Computed values

We ran LAK on r2SCAN geometries on an O atom (bonded to 3 Ga; to 1 In and 3 Ga without the defect; 2.57 Å from the defect) at interstitial H (charge -1; as H on metal; nearest metals In at 1.8 Å, In at 2.0 Å, Ga at 2.7 Å, Ga at 2.9 Å and Ga at 3.0 Å) in amorphous In-Ga-O with In:Ga = 1:2 (remark: such values missed their lab check; a learned potential made the glass; usually not the lowest form at this charge) and found that its ¹⁷O quadrupolar coupling constant C_Q is 3.71 MHz.

When an O atom (bonded to 1 Ga and 3 Zn at 1.83 to 2.47 Å) in amorphous Ga-Zn-O with Ga:Zn = 1:2 (defect-free, quenched sample 4) is calculated with HSE06 on r2SCAN geometries (remark: such values missed their lab check; a learned potential made the glass), the ¹⁷O quadrupolar coupling constant C_Q is 4.61 MHz.

When an O atom (bonded to 3 Ga at 1.86 to 1.90 Å) in amorphous Ga-Zn-O with Ga:Zn = 5:1 (defect-free, quenched sample 6) is calculated with HSE06 on r2SCAN geometries (remark: such values missed their lab check; a learned potential made the glass), the ¹⁷O quadrupolar coupling constant C_Q is 5.96 MHz.

When an O atom (bonded to 3 In and 1 Zn; 3.22 Å from the defect) at an O vacancy with one H 2.1 Å away (charge -1; as H on metal; the missing O was bonded to 3 In; the metals nearest to the vacant site are In at 1.8 Å, In at 2.1 Å, In at 2.5 Å, In at 3.7 Å and In at 3.7 Å) in a-InGaZnO (In:Ga:Zn = 3:1:2) is calculated with HSE06 on r2SCAN geometries (remark: such values missed their lab check; a learned potential made the glass; the structure isn't a minimum in HSE06; it may ionize in a larger cell; metals trap two of the electrons, and in HSE06 such forms are almost never as stable as charge +1), the ¹⁷O quadrupolar coupling constant C_Q is 2.04 MHz.

When an O atom (bonded to 2 In and 1 Ga; 3.17 Å from the defect) at an O vacancy with one H 2.6 Å away (charge -1; as H on metal; the missing O was bonded to 2 In and 1 Ga; the metals nearest to the vacant site are In at 1.4 Å, In at 1.9 Å, Ga at 2.2 Å, In at 3.4 Å and In at 3.4 Å) in amorphous In-Ga oxide (In:Ga = 2:1) is calculated with HSE06 on r2SCAN geometries (remark: such values missed their lab check; a learned potential made the glass; metals trap two of the electrons, and in HSE06 such forms are almost never as stable as charge +1), the ¹⁷O quadrupolar coupling constant C_Q is 4.80 MHz.

We ran LAK on r2SCAN geometries on an O atom (bonded to 1 In and 2 Ga; 2.72 Å from the defect) at interstitial H (charge -1; as H on metal; nearest metals Ga at 1.5 Å, Ga at 2.2 Å, Ga at 2.6 Å, Ga at 3.2 Å and Ga at 3.3 Å) in amorphous In-Ga-O with In:Ga = 1:5 (remark: such values missed their lab check; a learned potential made the glass; usually not the lowest form at this charge) and found that its ¹⁷O quadrupolar coupling constant C_Q is 5.83 MHz.

When an O atom (bonded to 2 In, 1 Ga and 1 Zn; to 2 In and 1 Ga without the defect; 2.52 Å from the defect) at an O vacancy with one H 2.1 Å away (charge -1; as H on metal; the missing O was bonded to 2 Ga and 1 Zn; the metals nearest to the vacant site are Ga at 1.6 Å, Zn at 1.9 Å, Ga at 1.9 Å, Ga at 2.7 Å and Zn at 3.4 Å) in amorphous In-Ga-Zn oxide (In:Ga:Zn = 2:1:1) is calculated with LAK on r2SCAN geometries (remark: such values missed their lab check; a learned potential made the glass; it may ionize in a larger cell; metals trap two of the electrons, and in HSE06 such forms are almost never as stable as charge +1), the ¹⁷O quadrupolar coupling constant C_Q is 2.71 MHz.

When an O atom (bonded to 3 In and 1 Ga; 3.12 Å from the defect) at interstitial H (charge +1; as a hydroxyl; nearest metals In at 2.5 Å, In at 2.7 Å, In at 2.9 Å, In at 3.0 Å and In at 3.1 Å) in amorphous In-Ga-O with In:Ga = 3:1 is calculated with HSE06 on r2SCAN geometries (remark: such values missed their lab check; a learned potential made the glass), the ¹⁷O quadrupolar coupling constant C_Q is 1.70 MHz.

When an O atom (bonded to 3 In and 1 Zn; 3.60 Å from the defect) at an O vacancy (charge +2; the missing O was bonded to 2 In and 2 Ga; nearest metals Ga at 2.2 Å, In at 2.4 Å, In at 2.5 Å, Ga at 3.0 Å and Ga at 3.3 Å) in amorphous In-Ga-Zn oxide (In:Ga:Zn = 2:3:1) is calculated with DFT (r2SCAN) (remark: such values missed their lab check; a learned potential made the glass), the ¹⁷O quadrupolar coupling constant C_Q is 2.17 MHz and the EFG tensor asymmetry is 0.80.

We ran DFT (r2SCAN) on an O atom (bonded to 4 Zn; 2.45 Å from the defect) at interstitial H (charge -1; as a hydroxyl; nearest metals Zn at 2.4 Å, Zn at 2.4 Å, Ga at 2.6 Å, In at 2.7 Å and Ga at 3.0 Å) in a-InGaZnO (In:Ga:Zn = 1:3:6) (remark: such values missed their lab check; a learned potential made the glass; metals trap two of the electrons, and in HSE06 such forms are almost never as stable as charge +1; includes a lasting rearrangement of the glass; the sign means little, as η is near 1) and found that its ¹⁷O quadrupolar coupling constant C_Q is -3.32 MHz and its EFG tensor asymmetry is 0.93.

When an O atom (bonded to 1 In and 2 Zn; 3.55 Å from the defect) at interstitial H (charge -1; as H on metal; nearest metals Ga at 1.6 Å, In at 2.1 Å, In at 2.9 Å, Zn at 3.4 Å and Ga at 3.7 Å) in a-InGaZnO (In:Ga:Zn = 2:1:3) is calculated with LAK on r2SCAN geometries (remark: such values missed their lab check; a learned potential made the glass; usually not the lowest form at this charge; includes a lasting rearrangement of the glass), the ¹⁷O quadrupolar coupling constant C_Q is 3.39 MHz.

We ran LAK on r2SCAN geometries on an O atom (bonded to 1 In, 2 Ga and 1 Zn; 3.84 Å from the defect) at an O vacancy (charge +2; the missing O was bonded to 1 Ga and 2 Zn; nearest metals Ga at 2.2 Å, Zn at 2.4 Å, Zn at 2.6 Å, Ga at 3.2 Å and Ga at 3.5 Å) in amorphous In-Ga-Zn oxide (In:Ga:Zn = 1:4:1) (remark: such values missed their lab check; a learned potential made the glass; includes a lasting rearrangement of the glass) and found that its ¹⁷O quadrupolar coupling constant C_Q is 2.97 MHz.

We ran HSE06 on r2SCAN geometries on an O atom (bonded to 2 In and 1 Ga; 2.93 Å from the defect) at interstitial H (charge -1; as a hydroxyl; nearest metals In at 2.4 Å, Zn at 2.4 Å, In at 2.5 Å, Ga at 2.6 Å and In at 3.1 Å) in amorphous In-Ga-Zn oxide (In:Ga:Zn = 3:2:1) (remark: such values missed their lab check; a learned potential made the glass; metals trap two of the electrons, and in HSE06 such forms are almost never as stable as charge +1) and found that its ¹⁷O quadrupolar coupling constant C_Q is 5.16 MHz.

We ran DFT (r2SCAN) on an O atom (neighbours In at 2.08 Å (which has 5 O), In at 2.18 Å (5 O), In at 2.24 Å (6 O), In at 2.53 Å (6 O); 1.98 Å from the defect) at an O vacancy (charge +2; the missing O was bonded to 3 In; nearest metals In at 2.0 Å, In at 2.0 Å, In at 2.2 Å, In at 3.4 Å and In at 3.4 Å) in amorphous In-Zn-O with In:Zn = 2:1 (remark: such values missed their lab check; a learned potential made the glass) and found that its ¹⁷O quadrupolar coupling constant C_Q is -3.40 MHz and its EFG tensor asymmetry is 0.60.

We ran DFT (r2SCAN) on an O atom (bonded to 2 In and 2 Zn at 1.97 to 2.33 Å) in amorphous In-Zn oxide (In:Zn = 1:5) (defect-free, quenched sample 6) (remark: such values missed their lab check; a learned potential made the glass) and found that its ¹⁷O quadrupolar coupling constant C_Q is 1.70 MHz and its EFG tensor asymmetry is 0.70.

When an O atom (bonded to 1 In, 1 Ga and 2 Zn; 2.94 Å from the defect) at interstitial H (charge -1; as H on metal; nearest metals Zn at 1.6 Å, Zn at 1.9 Å, Ga at 2.5 Å, Zn at 2.6 Å and Ga at 3.0 Å) in a-InGaZnO (In:Ga:Zn = 1:1:2) is calculated with DFT (r2SCAN) (remark: such values missed their lab check; a learned potential made the glass; usually not the lowest form at this charge), the ¹⁷O quadrupolar coupling constant C_Q is -2.94 MHz and the EFG tensor asymmetry is 0.43.

We ran HSE06 on r2SCAN geometries on an O atom (bonded to 4 Zn; 3.60 Å from the defect) at interstitial H (charge -1; as a hydroxyl; nearest metals Zn at 2.5 Å, Zn at 2.5 Å, Zn at 2.6 Å, Zn at 2.6 Å and Zn at 2.9 Å) in amorphous Ga-Zn oxide (Ga:Zn = 1:5) (remark: such values missed their lab check; a learned potential made the glass; it may ionize in a larger cell; metals trap two of the electrons, and in HSE06 such forms are almost never as stable as charge +1; includes a lasting rearrangement of the glass) and found that its ¹⁷O quadrupolar coupling constant C_Q is -2.42 MHz.

We ran LAK on r2SCAN geometries on an O atom (bonded to 3 In and 1 Zn; 3.53 Å from the defect) at interstitial H (charge -1; as H on metal; nearest metals Zn at 1.6 Å, In at 1.9 Å, Ga at 2.8 Å, In at 2.9 Å and Ga at 3.0 Å) in a-InGaZnO (In:Ga:Zn = 4:1:1) (remark: such values missed their lab check; a learned potential made the glass; usually not the lowest form at this charge; includes a lasting rearrangement of the glass) and found that its ¹⁷O quadrupolar coupling constant C_Q is -2.10 MHz.

We ran LAK on r2SCAN geometries on an O atom (bonded to 4 In; 3.40 Å from the defect) at interstitial H (charge -1; as H on metal; nearest metals In at 1.7 Å, In at 2.5 Å, In at 3.1 Å, In at 3.3 Å and In at 3.4 Å) in amorphous In-Zn-O with In:Zn = 5:1 (remark: such values missed their lab check; a learned potential made the glass; usually not the lowest form at this charge; includes a lasting rearrangement of the glass) and found that its ¹⁷O quadrupolar coupling constant C_Q is 2.53 MHz.

We ran DFT (r2SCAN) on an O atom (bonded to 2 Ga and 1 Zn; to 2 Ga and 2 Zn without the defect; 2.91 Å from the defect) at an O vacancy with one H 3.3 Å away (charge -1; as H on metal; the missing O was bonded to 2 Ga and 1 Zn; the metals nearest to the vacant site are In at 1.5 Å, Ga at 1.8 Å, Zn at 2.1 Å, In at 3.2 Å and Ga at 3.3 Å) in amorphous In-Ga-Zn oxide (In:Ga:Zn = 1:2:1) (remark: such values missed their lab check; a learned potential made the glass; metals trap two of the electrons, and in HSE06 such forms are almost never as stable as charge +1) and found that its ¹⁷O quadrupolar coupling constant C_Q is 5.29 MHz and its EFG tensor asymmetry is 0.13.

When an O atom (bonded to 1 In and 3 Zn at 1.89 to 2.12 Å) in a-InGaZnO (In:Ga:Zn = 5:1:6) (defect-free, quenched sample 7) is calculated with DFT (r2SCAN) (remark: such values missed their lab check; a learned potential made the glass), the ¹⁷O quadrupolar coupling constant C_Q is 3.18 MHz and the EFG tensor asymmetry is 0.84.

When an O atom (bonded to 2 In and 1 Ga; to 2 In, 1 Ga and 1 Zn without the defect; 2.20 Å from the defect) at interstitial H (charge +1; as a hydroxyl; nearest metals Zn at 2.4 Å, Ga at 2.7 Å, Zn at 2.8 Å, Ga at 2.8 Å and Zn at 2.9 Å) in InGaZnO₄ in a low-density amorphous state at 5.53 g/cm³ is calculated with LAK on r2SCAN geometries (remark: such values missed their lab check; a learned potential made the glass; the sign means little, as η is near 1), the ¹⁷O quadrupolar coupling constant C_Q is 2.98 MHz.

We ran HSE06 on r2SCAN geometries on an O atom (bonded to 1 In and 3 Zn at 1.94 to 2.14 Å) in a-InGaZnO (In:Ga:Zn = 2:1:2) (defect-free, quenched sample 7) (remark: such values missed their lab check; a learned potential made the glass) and found that its ¹⁷O quadrupolar coupling constant C_Q is -3.39 MHz.

We ran LAK on r2SCAN geometries on an O atom (bonded to 1 In and 2 Ga; 3.02 Å from the defect) at an O vacancy (charge +2; the missing O was bonded to 3 In; nearest metals In at 2.7 Å, In at 2.7 Å, Ga at 2.8 Å, In at 2.9 Å and In at 3.2 Å) in amorphous In-Ga oxide (In:Ga = 1:1) (remark: such values missed their lab check; a learned potential made the glass) and found that its ¹⁷O quadrupolar coupling constant C_Q is 4.42 MHz.

We ran DFT (r2SCAN) on an O atom (bonded to 2 In and 2 Zn; 3.50 Å from the defect) at an O vacancy (charge 0; the missing O was bonded to 3 In and 2 Zn; nearest metals Zn at 1.6 Å, In at 1.9 Å, In at 2.4 Å, Zn at 2.4 Å and In at 2.7 Å) in amorphous In-Zn-O with In:Zn = 1:2 (remark: such values missed their lab check; a learned potential made the glass; includes a lasting rearrangement of the glass) and found that its ¹⁷O quadrupolar coupling constant C_Q is -1.15 MHz and its EFG tensor asymmetry is 0.01.

We ran DFT (r2SCAN) on an O atom (bonded to 2 Ga and 1 Zn at 1.84 to 1.95 Å) in amorphous Ga-Zn-O with Ga:Zn = 2:1 (defect-free, quenched sample 8) (remark: such values missed their lab check; a learned potential made the glass) and found that its ¹⁷O quadrupolar coupling constant C_Q is 5.20 MHz and its EFG tensor asymmetry is 0.19.

We ran HSE06 on r2SCAN geometries on an O atom (bonded to 3 In; 3.11 Å from the defect) at an O vacancy with one H 3.3 Å away (charge -1; as H on metal; the missing O was bonded to 3 In; the metals nearest to the vacant site are In at 1.4 Å, In at 1.9 Å, In at 2.3 Å, In at 3.1 Å and In at 3.8 Å) in amorphous form of In₂O₃ (remark: such values missed their lab check; a learned potential made the glass; metals trap two of the electrons, and in HSE06 such forms are almost never as stable as charge +1) and found that its ¹⁷O quadrupolar coupling constant C_Q is 5.54 MHz.

When an O atom (bonded to 2 Ga and 1 Zn at 1.84 to 2.00 Å) in amorphous Ga-Zn-O with Ga:Zn = 1:1 (defect-free, quenched sample 5) is calculated with DFT (r2SCAN) (remark: such values missed their lab check; a learned potential made the glass), the ¹⁷O quadrupolar coupling constant C_Q is 4.32 MHz and the EFG tensor asymmetry is 0.41.

When an O atom (bonded to 4 In; 2.93 Å from the defect) at an O vacancy holding one H (charge +1; as H on metal; the missing O was bonded to 2 In and 1 Ga; nearest metals In at 1.8 Å, In at 2.2 Å, Ga at 2.8 Å, In at 3.2 Å and In at 3.6 Å) in amorphous In-Ga-Zn oxide (In:Ga:Zn = 10:1:1) is calculated with LAK on r2SCAN geometries (remark: such values missed their lab check; a learned potential made the glass), the ¹⁷O quadrupolar coupling constant C_Q is -1.71 MHz.

When an O atom (bonded to 1 In and 3 Zn at 1.98 to 2.27 Å) in amorphous In-Zn-O with In:Zn = 1:3 (defect-free, quenched sample 5) is calculated with HSE06 on r2SCAN geometries (remark: such values missed their lab check; a learned potential made the glass), the ¹⁷O quadrupolar coupling constant C_Q is -2.35 MHz.

When an O atom (bonded to 3 Ga at 1.85 to 1.91 Å) (the lower in coupling of 2 such) in amorphous form of Ga₂O₃ (defect-free, quenched sample 6) is calculated with DFT (r2SCAN) (remark: such values missed their lab check; a learned potential made the glass), the ¹⁷O quadrupolar coupling constant C_Q is 5.95 MHz and the EFG tensor asymmetry is 0.32.